{"formula": "phenacite-type germanium(IV) nitride", "xc": "r2SCAN", "elastic tensor component C44 [GPa]": 72.52}
{"formula": "AlCdInTe4", "sg": "I-4, no. 82", "case": "Al_In⁰, 35 atoms per supercell", "xc": "RPBE", "calculated maximum bandgap in the neighbourhood of the Fermi energy [eV]": 1.380, "calculated highest occupied to lowest unoccupied eigenvalue gap [eV]": 1.380}
{"formula": "R8 elemental silicon", "sg": "R-3, no. 148", "case": "(10-11) slab, H-capped slab of thickness 10.4 Å", "xc": "WC", "ionization energy [eV]": 4.33}
{"formula": "Zr4PtZn", "sg": "C2/m", "xc": "LDA", "atomic volume [Å³/atom]": 19.1}